First-principles data

compound  symmetry  system  method  V/N [A^3/atom]
Zr3SiSe  Cmcm  +1.6% biaxial strain in the (001) plane  HISS  20.8
MgTiCuZn  F-43m  +2% biaxial strain in the (110) plane  PBEsol  15.3